{"compound": "layered hexagonal Al0.67Sc0.33N alloyed with Ga (16.7% of the cation sublattice), flat layers imposed", "system": "in-plane lattice fixed to that of wurtzite (0001) at +1% biaxial strain, one Al24Sc16Ga8N48 special quasirandom structure", "method": "PBEsol", "remark": "not checked against measurements", "relative energy with respect to the wurtzite film [meV per formula unit]": 172.3}
{"compound": "monoclinic hafnium oxide", "space_group": "P2_1/c, monoclinic", "system": "Co interstitial, defect charge +1, spin quantum number 1, point symmetry close to -1 (Ci)", "method": "DD-PBE0 on HSE06 geometries", "summed spin population Σρ(Co) [electrons]": 1.91, "summed spin population Σρ(Hf) [electrons]": -0.05, "summed spin population Σρ(O) [electrons]": 0.15}